Simulation summary

According to r2SCAN+rVV10, a surface Ga atom (bonded to 3 N, and to Cl of the adsorbate; 0.1 Å below the adsorbate-free surface's top heavy atom; one of 3 alike) beside the adsorbed product of the step HfCl4 → HfCl3* + Cl* on bare GaN(10-10) (coverage 1.01 per nm²) (remark: the product may have lower forms) has a distance from Ga to its nearest bonded N neighbour of 1.83 angstrom, a distance from Ga to its farthest bonded N neighbor of 1.96 angstrom and a gallium–chlorine bond distance to the adsorbate of 2.38 angstrom.

According to r2SCAN+rVV10, a Ga atom (bonded to 3 N, and to O of the surface) of intact adsorbed Ga(NMe2)3 on (101)-oriented α-cristobalite SiO₂ with a single-silanol surface concentration of 4.9 × 10¹⁴ cm⁻² (coverage 0.61 per nm²) (remark: at best metastable, as a reacted form is lower) has a distance from Ga to its nearest bonded N neighbour of 1.88 angstrom, a distance from Ga to its farthest bonded N neighbor of 1.90 angstrom, an interatomic distance of the Ga-O bond (adsorbate to substrate) of 2.08 angstrom and a height above the topmost non-hydrogen atom of the adsorbate-free surface of 1.8 angstrom.